At the OFR2 level, Co2FeSiGe in Pmma shows a magnetic moment of 0.51 Bohr magnetons per atom. According to DFT (LDA), Nb4N5 in I4/m has a density of states N(E) averaged over approximately E_F ± 0.2 eV of 0.216 states/eV per atom. At the DFT-PBEsol level, CuPdHf4 in P4/mmm shows a density of states N(E) averaged over approximately E_F ± 0.4 eV of 0.635 states/eV per atom. According to DFT-HSE06, the (010) AgAuK2O4 surface in Amm2 (8.6-Å-thick slab) has an average nearest-neighbour interatomic distance of 2.140 angstrom, a slab thickness between the outermost nuclei of 6.487 angstrom and a shortest nearest-neighbor distance of 1.975 angstrom.